Computed values

Task: estimate the HSEsol result for Mg11Hg4GeTe16 (Pmm2).
Answer: formation enthalpy -0.74 eV/atom

Task: estimate the r2SCAN meta-GGA result for monoclinic CaSm2NiO6 (P21/c, no. 14).
Answer: formation enthalpy -2.80 eV/atom

Task: estimate the r2SCAN meta-GGA result for monoclinic Cu9Ta8O24 (C2/m, no. 12).
Answer: formation enthalpy -2.18 eV/atom

Q: What does r2SCAN meta-GGA give for cubic Ac3Se4 (I-43d, no. 220)?
A: The formation enthalpy is -2.29 eV/atom.

Q: What does r2SCAN meta-GGA give for monoclinic Li5GaGe2O8 (P21, no. 4)?
A: The formation enthalpy is -2.14 eV/atom.

Q: What does HSE06 hybrid DFT give for orthorhombic AlVO4 (Cmcm, no. 63)?
A: The formation enthalpy is -2.69 eV/atom.

Q: What does r2SCAN meta-GGA give for monoclinic TiTaFeCoAs2 (P21/m, no. 11)?
A: The formation enthalpy is -0.52 eV/atom.

Task: estimate the HSEsol result for tetragonal Na2Ba3H4SBr2 (I4/mmm, no. 139).
Answer: formation enthalpy -1.23 eV/atom

Q: What does r2SCAN meta-GGA give for CaAl3 (P63/mmc)?
A: The formation enthalpy is -0.20 eV/atom.

Task: estimate the r2SCAN meta-GGA result for tetragonal Zr3NiCu4 (P4/mmm, no. 123).
Answer: formation enthalpy -0.16 eV/atom

Q: What does r²SCAN+U+rVV10 give for triclinic Tl23Cu8MoBr48 (P-1, no. 2)?
A: The formation enthalpy is -0.73 eV/atom.

Q: What does HSE06+D3 give for triclinic PdMo13S26 (P-1, no. 2)?
A: The formation enthalpy is -0.92 eV/atom.

Task: estimate the r2SCAN meta-GGA result for Zn2In4Se7S (R3m).
Answer: formation enthalpy -0.72 eV/atom

Q: What does r²SCAN+rVV10 give for LiIn5Se4S4 (F-43m)?
A: The formation enthalpy is -0.81 eV/atom.

Q: What does r2SCAN meta-GGA give for cubic PtCu7 (Fm-3m, no. 225)?
A: The formation enthalpy is -0.09 eV/atom.

Q: What does r2SCAN meta-GGA give for orthorhombic Rb6Cu3Mn2TaSe4S8 (Fddd, no. 70)?
A: The formation enthalpy is -1.03 eV/atom.